Compound & Space group & System & Method & Remark & Result \\
\hline
low-cristobalite SiO$_2$(101) carrying 4.9 single (Q³) SiOH groups per 100 Å² & - & reaction O-SiMe(NMe2)2* + H2O → O-SiMe(NMe2)(OH)* + HNMe2 (co-reactant's ligand exchange; following O-H* + SiMe(NMe2)3 → O-SiMe(NMe2)2* + HNMe2; the grafted Si is bonded to one O of the surface), lateral cell size 1.63 nm² & HSE06-D3(BJ)//r2SCAN+rVV10 with a CCSD(T) cluster correction & not checked against measurements & adsorption energy before reaction (negative if bound) -0.72 eV; reaction energy (from the separated reactants to the separated products) -0.17 eV \\
rutile (titania) & - & Pt-on-Ti substitution, charge +1, spin 1/2, about C1 symmetry, nucleus: O with 2 Ti at 1.94 to 2.02 Å and 1 Pt at 1.97 Å, 2.76 Å from the atom with the most spin & PBEsol on HSE06 geometries & - & isotropic ¹⁷O hyperfine coupling a -0.25 MHz; axial ¹⁷O hyperfine coupling b (A∥ = a + 2b) -5.48 MHz; quadrupole coupling eQVzz/h of ¹⁷O -6.31 MHz; net spin on the atom (in its Voronoi cell) 0.035 electrons \\
bare Ir(111) & - & band of the scissor of CH2 bonded to C and Ir (one mode per cell) at the reacting site after the step ZnEt2 → ZnEt* + Et*, 1.0 nm² cell & r2SCAN+rVV10 & such values missed their lab check in r2SCAN+rVV10; noisy force constants; the product may have lower forms & harmonic wavenumber 1425 cm-1 \\
transfer of one hydrogen atom from CH$_3$CH$_2$OH* to the surface, leaving CH$_3$CHOH*, on Rh(111) initially covered with 1.9 Cp rings/nm² & - & lateral cell area: 1.57 nm² & RPBE//rev-vdW-DF2 & - & reverse activation barrier from the separately adsorbed products 0.56 eV \\
HfN & Fm-3m & I trapped at a vacancy of N, I next to 6 Hf and 12 N, including the vacancy's formation, I taken from I2 gas, removed N referred to the pure element & DFT-r2SCAN & not checked against measurements; the small cell strains the trapped impurity, raising its energy & solution energy (without zero-point energy) 11.82 eV; solution energy (with zero-point energy) 11.85 eV \\
c-indium sesquioxide & - & C–H complex (C$_{O}$–H$_{i}$), charge 0, spin 1/2, about C1 symmetry, nucleus: In with 5 O at 2.15 to 2.26 Å, 1 C at 2.16 Å and 1 H at 2.41 Å, 2.16 Å from the atom with the most spin & DD-PBE0 on HSE06 geometries & this charge is never the stable one; the isotropic part lacks core polarization & isotropic ¹¹⁵In hyperfine coupling a -86.2 MHz; axial ¹¹⁵In hyperfine coupling b (A∥ = a + 2b) 12.5 MHz \\
a-InGaZnO (In:Ga:Zn = 1:1:2) & - & Zn atom (neighbours O at 1.87, 1.96 and 1.98 Å; nearest metal In at 3.19 Å; 2.28 Å from the defect) at an O vacancy (charge +2; the missing O was bonded to 2 In and 2 Zn; nearest metals Zn at 2.3 Å, In at 2.3 Å, In at 2.4 Å, Zn at 2.9 Å and Zn at 3.2 Å) & DFT-r2SCAN & such values missed their lab check; a learned potential made the glass; includes a lasting rearrangement of the glass & quadrupole coupling C_Q of ⁶⁷Zn 49.3 MHz; field-gradient asymmetry η 0.57 \\
bare AlN(10-10) & - & etch step CCl4(g) → CCl3 (on 2 Al) + Cl (on 1 Al), where the CCl3 is held only through its Cl, with no bond from its C to the surface (CCl4 breaking its C-Cl bond), 0.93 nm² cell & r2SCAN+rVV10 & a far lower form of the product probably exists; charges from the smooth valence density & total Bader charge of the atoms that came from the gas (with the products adsorbed) -0.88 e \\
gaseous GaMe(hfac) & - & name: (hexafluoroacetylacetonato)(methyl)gallium & G0W0@ωB97X-D3(BJ)//ωB97X-D3(BJ) & not checked against measurements & binding energy of occupied level 25 (counted from the highest, with levels of like energy grouped) 23.4 eV; binding energy of occupied level 26 (counted from the highest, with levels of like energy grouped) 23.6 eV; binding energy of occupied level 27 (counted from the highest, with levels of like energy grouped) 24.2 eV; binding energy of occupied level 28 (counted from the highest, with levels of like energy grouped) 24.4 eV; binding energy of occupied level 29 (counted from the highest, with levels of like energy grouped) 25.4 eV; binding energy of occupied level 30 (counted from the highest, with levels of like energy grouped) 25.7 eV \\
gas-phase dissociative electron attachment e⁻ + Al(CH2tBu)Cl2 → AlCl2 + CH2tBu⁻ & - & - & CCSD(T)//ωB97X-D3(BJ) & not checked against measurements & thermochemical threshold energy at 0 K 3.31 eV \\
surface-bound CH$_3$CCHC(CH$_3$)O on aluminum-terminated Ni$_2$Al$_3$(10-11) & - & - & r2SCAN+rVV10//rev-vdW-DF2 & the same calculation in rev-vdW-DF2 missed its lab check & formation energy (against CH4(g), H2O(g) and H2(g)) 3.56 eV \\
reaction Ru(C6H6)(tmm)* → Ru(C6H6)* + tmm* on Ru(0001) precovered with 10.1 O per nm² & - & 1.59 nm² cell, tmm: trimethylenemethane & rev-vdW-DF2 & this method missed its lab check on clean surfaces' barriers; the path may rise further; only an estimate, as no saddle converged & activation barrier from the adsorbed reactant 0.62 eV; energy of the transition state relative to the gas-phase reactant -0.44 eV \\
amorphous In-Ga-Zn oxide (In:Ga:Zn = 1:4:1) & - & O atom (bonded to 1 In, 1 Ga and 1 Zn at 1.81 to 2.17 Å), defect-free, quenched sample 5 & DFT-r2SCAN & such values missed their lab check; a learned potential made the glass & quadrupole coupling C_Q of ¹⁷O -3.72 MHz; field-gradient asymmetry η 0.79 \\
amorphous indium gallium oxide with an atomic In:Ga ratio of 1:1 & - & O atom (bonded to 2 In and 1 Ga at 1.84 to 2.12 Å), pristine structure from quench run 8 & DFT-r2SCAN & such values missed their lab check; a learned potential made the glass & quadrupole coupling C_Q of ¹⁷O 3.75 MHz; field-gradient asymmetry η 0.87 \\
the reaction CH3C(C)NCCHN* → CH3C(C)NC* + HCN* on Al/Co-terminated CoAl(110) precovered with 3.3 AlCl per nm² & - & 0.91 nm² cell & RPBE//rev-vdW-DF2 & not checked against measurements & reaction energy (each species adsorbed separately) -0.85 eV \\
GaN(0001), with three Cl for every four top Ga atoms & - & one impact of a neutral 15 eV Ar atom, incident along the normal, aimed at a point 0.1 Å from the highest Ga atom, on a line that passes 1.78 Å from Cl 1.8 Å above the top and 1.85 Å from Cl 1.8 Å above the top, slab at 0 K, at the moment of the greatest force on the projectile & RPBE on r2SCAN geometries & not checked against measurements; one trajectory, not a mean & potential energy (relative to the slab at rest and the projectile far away) 6.16 eV \\
Zn on In's site beside a vacancy of Se in free-standing monolayer InSe & - & - & r2SCAN+rVV10 & not checked against measurements & binding energy (positive if they attract) (between neutral defects) 0.39 eV \\
amorphous gallium zinc oxide with an atomic Ga:Zn ratio of 1:5 & - & O atom (neighbours Ga at 1.82 Å (which has 3 O), Zn at 1.92 Å (4 O), Zn at 1.96 Å (4 O); 3.21 Å from the defect) at an O vacancy holding one H (charge 0; as H on metal; the missing O was bonded to 1 Ga and 2 Zn; nearest metals Zn at 1.6 Å, Ga at 1.9 Å, Zn at 1.9 Å, Zn at 3.1 Å and Zn at 3.5 Å) & HSE06 on r2SCAN geometries & a learned potential made the glass; it may ionize in a larger cell; this form is never the stable one in HSE06 & net s spin on the atom (in its PAW sphere) 0.006 electrons; net p spin on the atom (in its PAW sphere) 0.062 electrons \\
amorphous In-Ga oxide (In:Ga = 1:2) & - & In atom (bonded to 5 O; 3.31 Å from the defect) at an O vacancy (charge 0; the missing O was bonded to 3 Ga; nearest metals Ga at 1.6 Å, Ga at 2.0 Å, Ga at 2.1 Å, In at 3.3 Å and Ga at 3.4 Å) & LAK on r2SCAN geometries & such values missed their lab check, which had only other elements; a learned potential made the glass; includes a lasting rearrangement of the glass & quadrupole coupling C_Q of ¹¹⁵In 328 MHz \\
beta-silicon nitride & P6$_3$/m & C–Hf complex (C$_{Si}$–Hf$_{Si}$), spin-polarized, total moment 1 μB at charge state +1 and 0 μB at charge state 0, not the lowest-energy structure but a metastable one at charge state 0 & r2SCAN + one-dimensional multiphonon theory with HSE06 coupling & from an extrapolated curve; such values missed their lab check badly, and real capture can be far faster & direct multiphonon capture cross-section at 300 K (hole capture at charge 0) 5.5e-15 cm² \\
amorphous indium gallium oxide with an atomic In:Ga ratio of 3:1 & - & O atom (bonded to 3 In; to 3 In and 1 Ga without the defect; 2.35 Å from the defect) at an O vacancy (charge +2; the missing O was bonded to 4 In; nearest metals In at 2.1 Å, In at 2.2 Å, In at 2.4 Å, In at 2.6 Å and In at 3.5 Å) & DFT-r2SCAN & such values missed their lab check; a learned potential made the glass; the structure isn't a minimum in HSE06 & quadrupole coupling C_Q of ¹⁷O 3.69 MHz; field-gradient asymmetry η 0.44 \\
otherwise H-passivated Si(001)-2×1 surface & - & reaction SiCl4(g) → SiCl3* + Cl* (dissociative adsorption) at neighbouring atoms of two dimers in one row (bare Si and bare Si), lateral cell area of 2.36 nm² & r2SCAN+rVV10 & - & Si-Si distance at the transition state (a bond that the reaction forms) 2.79 Å; Cl-Si distance at the transition state (a bond that the reaction forms) 3.49 Å; Si-Cl distance at the transition state (a bond that the reaction breaks) 2.07 Å; lower bound on the transition state's imaginary frequency 208 cm-1 \\
a-InGaZnO (In:Ga:Zn = 3:2:1) & - & In atom (bonded to 6 O at 2.12 to 2.49 Å) (the lower in coupling of 2 such), pristine structure from quench run 3 & DFT-r2SCAN & such values missed their lab check, which had only other elements; a learned potential made the glass & quadrupole coupling C_Q of ¹¹⁵In -249 MHz; field-gradient asymmetry η 0.79 \\
gaseous TaCl4(NSi2H6) & - & name: tetrachloro(disilylamido)tantalum & binary-encounter-Bethe (BEB) theory on G0W0 levels//ωB97X-D3(BJ) & not checked against measurements & peak total electron-impact ionization cross section 28.5 Å²; electron energy at the peak of the ionization cross section 68 eV \\
fluorinated α-phase Al$_2$O$_3$(0001) with 10.2 F per square nanometre & - & reaction Al* + 3 F* + iPrOH(g) → Al vacancy + AlF2(OiPr)(g) + HF(g) at a top Al atom (originally bonded to 3 F and 3 O), reconstructed surface, 1.37 nm² cell & HSE06-D3(BJ)//r2SCAN+rVV10 & r2SCAN+rVV10 missed its lab check on which materials etch; the surface has many rebuilt forms, and lower ones may exist & overall reaction energy per atom removed 4.99 eV \\
zinc-blende GaP & F-43m & N on P's site next to interstitial H, charge 0, spin 1/2, about C3v symmetry & DD-PBE0 on HSE06 geometries & - & net spin on all the Ga atoms 0.46 electrons; net spin on all the H atoms 0.20 electrons; net spin on all the N atoms 0.08 electrons; net spin on all the P atoms 0.26 electrons \\
the reaction Al(CH3)2Cl* → Al(CH3)2* + Cl* on Al-terminated Al3Ta(110) precovered with 3.6 N(CH3)2 per nm² & - & 1.4 nm² cell & RPBE//rev-vdW-DF2 & the layer rearranges into a higher form than its reference, and a lower one may exist; the reactant is unbound in this method, so this means little & activation barrier from the adsorbed reactant 0.46 eV \\
gas-phase ion-pair formation e⁻ + RhCp(CO)(thf) → Rh(CO)(thf)⁺ + Cp⁻ + e⁻ & - & thf: tetrahydrofuran & PBE0-D3(BJ)//ωB97X-D3(BJ) & not checked against measurements; a ground state's spin is unsure & thermochemical threshold energy at 0 K 7.70 eV \\
a-InGaZnO (In:Ga:Zn = 2:3:1) & - & Zn atom (bonded to 3 O; 3.44 Å from the defect) at an O vacancy with one H 2.5 Å away (charge -1; as H on metal; the missing O was bonded to 2 Ga and 1 Zn; the metals nearest to the vacant site are Ga at 1.4 Å, Zn at 1.6 Å, Ga at 2.9 Å, Ga at 3.4 Å and Zn at 3.4 Å) & DFT-r2SCAN & such values missed their lab check; a learned potential made the glass; metals trap two of the electrons, and in HSE06 such forms are almost never as stable as charge +1 & quadrupole coupling C_Q of ⁶⁷Zn 58.3 MHz; field-gradient asymmetry η 0.42 \\
amorphous indium zinc oxide with an atomic In:Zn ratio of 1:3 & - & In atom (bonded to 6 O; 2.50 Å from the defect) at interstitial H (charge +1; as a hydroxyl; nearest metals Zn at 2.3 Å, In at 2.5 Å, In at 2.5 Å, In at 2.7 Å and In at 2.8 Å) & LAK on r2SCAN geometries & such values missed their lab check, which had only other elements; a learned potential made the glass & quadrupole coupling C_Q of ¹¹⁵In 151 MHz \\
Hf$_{0.5}$Zr$_{0.5}$O$_2$ on Si(001) with an interfacial SiO$_2$ layer & - & Hf atom (bonded to 6 O at 1.97 to 2.41 Å; 4.3 Å from the defect's centre; 0.7 Å into the amorphous SiO2 from the SiO2/Hf0.5Zr0.5O2 interface nearest the channel's lower face) at interstitial H (charge +1; 2.8 Å into the amorphous SiO2 from the SiO2/Hf0.5Zr0.5O2 interface nearest the channel's lower face) in a stack & r2SCAN ΔSCF on HSE06 geometries & atoms' shifts narrowly missed their lab check; one small model of the interface; without the defect, a final state kept from drawing electrons into an empty level; a final state kept from drawing electrons into an empty level; the frozen core made Hf's shifts 21% too large in test molecules & core-level Hf 4f binding-energy shift (relative to the same atom without the defect) 0.36 eV \\
initially clean rutile SnO$_2$(110) with 4.7 O atoms per nm² each replaced by 2 F atoms & - & A = 1.29 nm² per surface cell & HSE06//r2SCAN+rVV10 & sensitive to the slab's thickness & highest occupied level of the slab's upper half (relative to vacuum) -10.82 eV; lowest unoccupied level of the slab's upper half (relative to vacuum) -7.07 eV \\